We ran DFT-PBE on the (110) facet of CdTe (7.0 Å film) and found that its average nearest-neighbor distance is 2.819 angstrom, its distance between the top and bottom atomic planes of the slab is 5.051 angstrom and its min. internuclear distance is 2.805 angstrom.